DFT results

Compound  Space group  Case  Method  Remark  Result
La₂CuZn₄Ga₃  C222  In incorporated on the Zn sublattice (site 3 of 3), 1 in 12  GGA-PBEsol  -  density of states within about 0.4 eV of the Fermi level 0.431 states/eV per atom
CaTi₂Ir₃  P4/mmm  neutral interstitial Ir, 54-atom cell  r²SCAN  doubtful  density of states within about 0.4 eV of the Fermi level 0.504 states/eV per atom
Ta₃TiRu₄  Im-3m  -  GGA-PBEsol  doubtful: the cell and its end members may not have kept one structure  energy of mixing from TiRu and TaRu in the Pm-3m structure -8.398 meV/atom
Ti2N2O  P1  neutral O vacancy (site 1 of 3), 30-atom cell  r²SCAN  -  mean outward shift of the defect site's first shell of neighbours 0.111 Å; largest shift of a host atom 0.199 Å
La₃AgO₆  P2/m  -  r²SCAN  doubtful  mean electron effective mass 1.59 m_e
Pd₄Au₂Cu₅(100) surface  C2/m  19.2 Å film  HSE  -  work function 4.66 eV
Ca2MgCu3As4  C222  -  LDA  -  density of states within about 0.4 eV of the Fermi level 0.139 states/eV per atom
Cs2CuMnCl6  I4/mmm  (100) surface, 3.6 Å film  r²SCAN  -  ionization energy 5.99 eV